First-principles data

r²SCAN predicts that a neutral Sn-on-Se antisite (site 4 of 4) in Pb7SnSe8 (P-1) (32-atom cell, from the pure elements) (remark: doubtful) has a formation energy of 2.78 eV.
LDA gives Mg<sub>2</sub>Al<sub>3</sub>GaTe<sub>8</sub> (C2, No. 5) (remark: doubtful: it includes the strain energy of another functional's geometry) an enthalpy of formation of -0.50 eV per atom.
r²SCAN gives La<sub>2</sub>Au<sub>2</sub>Ga(1 0 0) (P4/mbm, No. 127) (3.9 Å thick film) an average distance from each atom to its closest neighbor of 3.075 Å, a film thickness (nucleus to nucleus) of 2.806 Å and a shortest nearest-neighbor distance of 3.069 Å.
HSE predicts that Sc<sub>5</sub>SiS<sub>5</sub>(1 0 0) (C2/m, No. 12) (11.0 Å thick film) has a density of electronic states g(E) within roughly 0.2 eV on either side of the Fermi level of 0.268 states/eV per atom.
TPSS predicts that Li6FeCl8 (Fm-3m) (remark: doubtful: the average over energy may be far from the value at the Fermi level itself, and can even change the other way) has a density of electronic states g(E) within roughly 0.4 eV on either side of the Fermi level of 0.280 states/eV per atom.
vdW-DF2 gives a two-dimensional (2D) nanosheet of HfTeSe<sub>4</sub> (P2/m, No. 10) (4L) a valence band maximum below the vacuum level of 5.88 eV.
HSE predicts that a sheet of MnSeF (P3m1) (3 layers) has a density of electronic states g(E) within roughly 0.2 eV on either side of the Fermi level of 0.225 states/eV per atom, a spin polarisation near the Fermi level of 99.76 % and a highest spin magnetic moment among all atomic sites of 4.190 Bohr magnetons.
LDA predicts that the C<sub>O</sub> defect (4-fold site) in high-pressure clinoenstatite (MgSiO<sub>3</sub>) (1 of 24 replaced) (remark: doubtful) has a calculated largest gap near E<sub>F</sub> of 1.873 eV. In the lab, undoped MgSiO3 (enstatite, Pbca) shows a band gap of 8.8 eV (300 K, normal-incidence specular reflectance).
r2SCAN+D3(BJ)-ATM+SOC predicts that K<sub>5</sub>LiSb<sub>2</sub> (R-3m, No. 166) has a CBM effective mass of 0.18 m_0.
LDA gives Hf<sub>6</sub>TiN<sub>7</sub> (R-3, No. 148) (remark: doubtful) a density of electronic states g(E) within roughly 0.4 eV on either side of the Fermi level of 0.345 states/eV per atom.
GGA-PBEsol predicts that the Bi<sub>Sn</sub> defect in Sr<sub>4</sub>HgSn<sub>2</sub> (R-3m, No. 166) (1 of 8 replaced) has a calculated energy separation between the highest filled and lowest empty states of 0.000 eV.
r²SCAN gives Ga<sub>5</sub>P<sub>2</sub>AsSb<sub>2</sub>(1 0 0) (Imm2, No. 44) (8.1 Å thick film) an electron affinity of 4.03 eV.